First-principles data

| formula | space group | case | theory | remark | result |
|---|---|---|---|---|---|
| SSe$_7$Sn$_2$Ti$_2$ | P1 | neutral vacant Sn site (next to 6 Se), 36-atom supercell, elemental reference states | PET-OMat-S (machine-learned potential) | doubtful: it includes the strain energy of another functional's geometry | E$_f$ 1.99 eV |
| CoGa$_4$Al intermetallic | I4/mcm | neutral vacant Co site, 24 atoms/cell | DFT-r2SCAN | - | average displacement of first-nearest-neighbor atoms away from the defect site -0.001 Å; largest displacement of a host atom 0.101 Å |
| CaCoSi (calcium cobalt silicide) | P4/nmm | - | r2SCAN+rVV10 | - | atomic volume 18.7 A^3/atom |
| RhNi3 | P63/mmc | - | DFT-PBEsol | - | net magnetic moment μ 0.76 μB per atom |